With ωB97X-D3(BJ), we obtain for the TS of the ligand exchange SnCl2(g) + SiH2Cl2(g) → SnHCl(g) + SiHCl3(g) (reaction path with spin multiplicity 1) a Sn···Cl separation in the bond undergoing cleavage of 2.57 Å, a Mayer bond order (MBO) of the Sn–Cl bond being broken of 0.52, a Si···H separation in the bond undergoing cleavage of 1.61 Å, a Mayer bond order (MBO) of the Si–H bond being broken of 0.56, a d(Sn–H) of the forming bond of 1.93 Å and a Mayer bond order between the bond-forming Sn and H atoms of 0.37.